Within r²SCAN, Ag1 Au3 S4 Sn2 Te2 in P1 (remark: doubtful: it includes the strain energy of another functional's geometry) is found to have a ΔE_mix vs. Cmc21 Ag2SnS2Te and Cmc21 Au2SnS2Te of 33.34 meV atom⁻¹. Within PBEsol+D3(BJ), Ag1 Au1 S2 Sn1 Te1 in Cc (remark: doubtful: it includes the strain energy of another functional's geometry) is found to have a ΔE_mix vs. Cmc21 Ag2SnS2Te and Cmc21 Au2SnS2Te of -37.38 meV atom⁻¹.